We ran HSE06 on r²SCAN geometries on an O atom (bonded to 1 In, 1 Ga and 2 Zn; 3.28 Å from the defect) at interstitial H (charge -1; as a hydroxyl; nearest metals Zn at 2.5 Å, Zn at 2.5 Å, In at 2.6 Å, Ga at 2.7 Å and Ga at 2.9 Å) in low-density amorphous structure of InGaZnO₄ at 5.53 grams per cubic centimetre (remark: such values missed their lab check; a learned potential made the glass; metals trap two of the electrons, and in HSE06 such forms are almost never as stable as charge +1) and found that its ¹⁷O C_Q is -3.53 MHz. When an O atom (bonded to 2 In and 1 Zn; 3.98 Å from the defect) at an O vacancy holding one H (charge -1; as H on metal; the missing O was bonded to 3 In; nearest metals In at 1.5 Å, In at 2.1 Å, In at 2.4 Å, Zn at 2.4 Å and In at 3.6 Å) in amorphous In-Zn mixed oxide with a molar In-to-Zn ratio of 2:1 is calculated with LAK on r²SCAN geometries (remark: such values missed their lab check; a learned potential made the glass; it may ionize in a larger cell; metals trap two of the electrons, and in HSE06 such forms are almost never as stable as charge +1; includes a lasting rearrangement of the glass), the ¹⁷O C_Q is -3.55 MHz. We ran r2SCAN on an O atom (bonded to 1 In and 2 Ga at 1.82 to 2.11 Å) in amorphous In-Ga mixed oxide with a molar In-to-Ga ratio of 1:1 (pristine, quenched model 1) (remark: such values missed their lab check; a learned potential made the glass) and found that its ¹⁷O C_Q is 6.31 MHz and its quadrupolar asymmetry is 0.29. When an O atom (bonded to 1 In and 3 Zn; 3.86 Å from the defect) at interstitial H (charge +1; as a hydroxyl; nearest metals In at 2.5 Å, In at 2.7 Å, In at 2.7 Å, Zn at 2.8 Å and Zn at 3.0 Å) in amorphous In-Ga-Zn oxide (In:Ga:Zn = 5:1:6) is calculated with HSE06 on r²SCAN geometries (remark: such values missed their lab check; a learned potential made the glass), the ¹⁷O C_Q is 3.05 MHz.